Computed values

Crystal; Case; Method; Remark; Biaxial strain of the α-In2Se3-type In2Te3 layer [%]; Magnitude of the electrostatic potential step across a lone α-In2Se3-type In2Te3 layer on this lattice [V]; in-plane biaxial strain of the BN layer [%]
monolayer BN on a polar monolayer of α-In2Se3-type In2Te3; √3×√3 on 1×1 cells, rotated by 30°, the polar layer strained to fit; r²SCAN+rVV10; not checked against measurements; 0.05; 1.005; 0.00